First-principles data

monoclinic AuAgIn$_3$ (C2), on the lattice of AuAgSn3
functional: DFT-PBEsol
remark: doubtful
density of states within about 0.2 eV of the Fermi energy: 0.434 states/eV per atom

hexagonal Sc$_2$CrN$_2$O$_2$ (P$\bar{6}$m2)
functional: LAK
density of states within about 0.2 eV of the Fermi energy: 0.123 states/eV per atom
spin polarisation near the Fermi level: 42.27 %
highest spin moment of any atom: 1.941 μ_B

hexagonal MoN (P6$_3$/mmc), +2.4% uniaxial strain along [0001], other dimensions held
functional: DFT-r2SCAN
remark: doubtful: the average over energy may be far from the value at the Fermi level itself, and can even change the other way
density of states within about 0.2 eV of the Fermi energy: 0.376 states/eV per atom

cubic TmZn (Pm$\bar{3}$m)
functional: DFT-r2SCAN
density of states within about 0.2 eV of the Fermi energy: 3.621 states/eV per atom
average v$_F$: 0.962 10⁵ m/s
spin polarisation near the Fermi level: -84.40 %
highest spin moment of any atom: 1.510 μ_B

orthorhombic NbAg (Cmmm), on the lattice of MoAg
functional: WC
density of states within about 0.2 eV of the Fermi energy: 0.781 states/eV per atom
average v$_F$: 6.022 10⁵ m/s

orthorhombic Ag$_2$CuSn (Pmn2$_1$)
functional: DFT-r2SCAN
density of states within about 0.2 eV of the Fermi energy: 0.241 states/eV per atom

D019 Ti3Sn (P63/mmc)
functional: DFT-PBEsol
density of states within about 0.2 eV of the Fermi energy: 1.029 states/eV per atom
melting point: 1788 K
measured: melting point = 1670 °C

rhombohedral Ru$_2$Cu$_3$ (R$\bar{3}$m)
functional: LAK
density of states within about 0.2 eV of the Fermi energy: 0.735 states/eV per atom

hexagonal SnMoSe$_4$ (P$\bar{6}$m2)
functional: LAK
density of states within about 0.2 eV of the Fermi energy: 0.175 states/eV per atom

monoclinic Pt$_3$PdGe$_2$Si$_2$ (Pm), at 2 GPa
functional: DFT-PBEsol
density of states within about 0.2 eV of the Fermi energy: 0.261 states/eV per atom

WMoP2Br2 (P-6m2), at 0.5 GPa
functional: DFT (LDA)
density of states within about 0.2 eV of the Fermi energy: 0.951 states/eV per atom

rhombohedral Fe$_2$Ni$_5$ (R$\bar{3}$m), -0.75% biaxial strain in the (11-20) plane
functional: DFT-r2SCAN
density of states within about 0.2 eV of the Fermi energy: 0.979 states/eV per atom
spin polarisation near the Fermi level: -72.11 %
highest spin moment of any atom: 2.779 μ_B

tetragonal Cu$_2$PbTiO$_4$ (I$\bar{4}$m2), at 20 GPa
functional: DFT-PBE
remark: doubtful
density of states within about 0.2 eV of the Fermi energy: 0.233 states/eV per atom

hexagonal Cd$_3$Al$_2$Ge$_3$C$_2$ (P$\bar{6}$m2), at 3 GPa
functional: DFT-PBEsol
density of states within about 0.2 eV of the Fermi energy: 0.420 states/eV per atom

cubic Zn$_3$P$_2$ (Pn$\bar{3}$m)
functional: DFT-PBEsol
density of states within about 0.2 eV of the Fermi energy: 0.126 states/eV per atom

δ′-Ti$_2$N (I4$_1$/amd), at 2.5 GPa
functional: DFT-PBEsol
density of states within about 0.2 eV of the Fermi energy: 0.417 states/eV per atom

cubic VTiSi (F$\bar{4}$3m)
functional: DFT-PBEsol
density of states within about 0.2 eV of the Fermi energy: 1.077 states/eV per atom
average v$_F$: 3.231 10⁵ m/s
spin polarisation near the Fermi level: -27.89 %
highest spin moment of any atom: 2.128 μ_B

monoclinic ordered Hf$_{0.5}$Ti$_{0.5}$Si (P2$_1$/m), +1% uniaxial strain along [010]
functional: DFT-PBE
density of states within about 0.2 eV of the Fermi energy: 0.272 states/eV per atom
elastic strain energy: 0.846 meV atom⁻¹
σ (uniaxial, tension positive): 1.851 GPa

orthorhombic ordered W$_{0.5}$Mo$_{1.5}$N (Imm2), +1.6% biaxial strain in the (100) plane
functional: DFT-PBE
density of states within about 0.2 eV of the Fermi energy: 0.541 states/eV per atom
elastic strain energy: 11.04 meV atom⁻¹
average in-plane stress (tensile positive): 8.868 GPa

rhombohedral Pb$_2$CGe (R3m)
functional: DFT-r2SCAN
density of states within about 0.2 eV of the Fermi energy: 0.408 states/eV per atom
average v$_F$: 7.657 10⁵ m/s

Hf2ZrS5Te (P3m1), +0.8% biaxial strain in the (0001) plane
functional: vdW-DF
density of states within about 0.2 eV of the Fermi energy: 0.146 states/eV per atom

trigonal Mn$_2$PBr (P3m1), on the lattice of Mn2PI
functional: rev-vdW-DF2
remark: doubtful
density of states within about 0.2 eV of the Fermi energy: 0.421 states/eV per atom
spin polarisation near the Fermi level: -39.11 %

orthorhombic AlCoPtNi (Pmmm), +2% uniaxial strain along [001], other dimensions held
functional: DFT-PBE
density of states within about 0.2 eV of the Fermi energy: 1.011 states/eV per atom
average v$_F$: 2.231 10⁵ m/s
spin polarisation near the Fermi level: -73.22 %
highest spin moment of any atom: 1.403 μ_B

trigonal Ga$_4$N$_3$As (P3m1)
functional: SCAN
remark: doubtful
density of states within about 0.2 eV of the Fermi energy: 0.088 states/eV per atom